Computed values

GaCoRuZr (110) [F-43m], 10.8 Å thin film by PBEsol => E_surf 2.20 J m-2
ZnIr3 (100) [I4/mmm], 3.8 Å thin film by vdW-DF (remark: doubtful: it includes the strain energy of another functional's geometry) => E_surf 2.23 J m-2
CoPt8 [I4/mmm], (100) surface, 4.1 Å film by PBEsol+SOC (remark: doubtful) => E_surf 2.40 J m-2
ordered LiTe0.5S1.5 (010) [P21/c], 17.0 Å thin film by LDA (remark: doubtful: it includes the strain energy of another functional's geometry) => E_surf 0.72 J m-2
Sn2AuPdLa (100) [P4/nmm], 9.2 Å thin film by PBEsol => E_surf 1.03 J m-2
Sn4AgMg5 (110) [P4/mmm], 4.7 Å thin film by PBEsol => E_surf 0.63 J m-2
Al2CuNi2Pt (110) [P4mm], 6.2 Å thin film by PBEsol => E_surf 1.71 J m-2
Cu4Mn3Ge2 (10-10) [P-62m], 17.9 Å thin film by SevenNet-0 (machine-learned potential) => E_surf 1.01 J m-2